First-principles data

Q: What does DFT (r2SCAN) give for the (1-11) surface of MnFeB (C2/m)?
A: The surface energy is 2.72 J/m².

Task: estimate the r2SCAN+rVV10 result for a (110) slab of monoclinic SiO2 (C2/m).
Answer: surface energy 1.15 J/m²
Experimentally, SiO2 (amorphous) has a mean surface energy of 0.26 J/m² (296 K, total surface energy (enthalpy), heat of solution).

Q: What does r2SCAN+rVV10 give for a (001) slab of tetragonal Ti3Te2 (I4/mmm)?
A: The surface energy is 0.22 J/m².

Q: What does DFT (r2SCAN) give for a (01-12) slab of trigonal Ti3MoIr2 (P-3m1)?
A: The surface energy is 3.11 J/m².

Q: What does DFT (r2SCAN) give for a (10-11) slab of hexagonal LaMgNi8B2 (P6/mmm) (ISPIN = 1)?
A: The surface energy is 2.06 J/m².

Task: estimate the DFT (r2SCAN) result for the (-111) surface of Y24Al7MoO48 (P1).
Answer: surface energy 1.09 J/m²

Q: What does DFT (r2SCAN) give for a (011) slab of orthorhombic Nb5InC2 (Immm)?
A: The surface energy is 2.03 J/m².

Q: What does DFT (r2SCAN) give for the (11-21) surface of Hf6CO2 (P-31m)?
A: The surface energy is 1.82 J/m².

Task: estimate the r2SCAN+rVV10 result for a (21-30) slab of hexagonal Na6MgO4 (P6_3mc).
Answer: surface energy 0.70 J/m²

Q: What does DFT (r2SCAN) give for the (021) surface of Na2PtH2F8 (C2/m)?
A: The surface energy is 0.31 J/m².

Task: estimate the r2SCAN+rVV10 result for a (001) slab of tetragonal Ca2Mg2As2O (I4/mmm).
Answer: surface energy 0.65 J/m²

Q: What does DFT (r2SCAN) give for a (20-21) slab of hexagonal Zr4Ti3 (P6_3/m)?
A: The surface energy is 1.98 J/m².

Q: What does DFT (r2SCAN) give for a (021) slab of monoclinic Na2ZrS3 (C2/m)?
A: The surface energy is 0.51 J/m².

Task: estimate the r2SCAN+rVV10 result for a (011) slab of orthorhombic Pb5Bi3 (Amm2).
Answer: surface energy 0.37 J/m²

Task: estimate the DFT (PBEsol) result for the (01-11) surface of Ni2Ga2Ge (P-3m1) (no spin).
Answer: surface energy 1.14 J/m²

Q: What does DFT (r2SCAN) give for the (2-1-12) surface of BaBi2O6 (P-31m)?
A: The surface energy is 0.84 J/m².

Task: estimate the r2SCAN+rVV10 result for a (114) slab of tetragonal ordered Mg0.5Hg0.5SnP2 (I-4).
Answer: surface energy 0.88 J/m²

Q: What does DFT (r2SCAN) give for a (001) slab of tetragonal Ca2GeN2 (P4_2/mbc)?
A: The surface energy is 0.65 J/m².

Q: What does DFT (r2SCAN) give for a (10-2) slab of monoclinic MgInF5 (C2/c)?
A: The surface energy is 0.22 J/m².

Q: What does DFT (r2SCAN) give for a (221) slab of tetragonal NiCu2Zn (P4/mmm) (ISPIN = 1)?
A: The surface energy is 1.85 J/m².

Task: estimate the DFT (r2SCAN) result for the (10-14) surface of HfMoC2 (R-3m).
Answer: surface energy 1.46 J/m²

Q: What does DFT (r2SCAN) give for a (11-20) slab of hexagonal YNiZn (P-62m) (ISPIN = 1)?
A: The surface energy is 1.37 J/m².

Task: estimate the DFT (r2SCAN) result for a (001) slab of tetragonal PdCuZn3 (I4mm).
Answer: surface energy 1.18 J/m²

Task: estimate the DFT (r2SCAN) result for a (100) slab of triclinic Bi3Nb12WO36 (P1) (remark: perhaps lowered by a distortion).
Answer: surface energy 0.76 J/m²

Task: estimate the DFT (r2SCAN) result for a (11-21) slab of hexagonal Ru5Ir (P-62m).
Answer: surface energy 3.15 J/m²

Task: estimate the DFT (r2SCAN) result for the (010) surface of CdTiO3 (Pna21).
Answer: surface energy 1.00 J/m²

Task: estimate the r2SCAN+rVV10 result for a (010) slab of orthorhombic LaMg5Ga2 (Immm).
Answer: surface energy 0.94 J/m²

Q: What does DFT (r2SCAN) give for a (001) slab of orthorhombic Gd11BiAl20O48 (F222) (remark: may be polar)?
A: The surface energy is 2.02 J/m².

Q: What does r2SCAN+U give for the (10-11) surface of BaCd2V2O8 (P-3)?
A: The surface energy is 0.36 J/m².

Q: What does DFT (r2SCAN) give for a (031) slab of orthorhombic Cr3Ir7 (Amm2)?
A: The surface energy is 2.91 J/m².

Q: What does DFT (r2SCAN) give for a (001) slab of tetragonal Ta2Ge (I4/mmm)?
A: The surface energy is 1.78 J/m².

Q: What does DFT (r2SCAN) give for a (211) slab of Cu15Si4-type Li15Ge4?
A: The surface energy is 0.72 J/m².